Calculated properties

r2SCAN+rVV10 run on β-Si₃N₄(0001) with a NH₂ coverage of 6.0 nm⁻² and a NH coverage of 6.0 nm⁻², etch step (*N)2(*NH)Si(NH2) + HF(g) → (*N)(*NH)SiF(NH2) + *NH (HF breaking the Si-N back bond (to *N), with a neighbouring group of the surface as the proton's relay), surface unit cell of 1.50 nm² finished: difference in zero-point energy between the transition state and the adsorbed state (TS minus adsorbed) = 0.02 eV, ΔZPE‡ (separated reactants → TS) = 0.10 eV, ZPE correction to the adsorption energy before reaction = 0.07 eV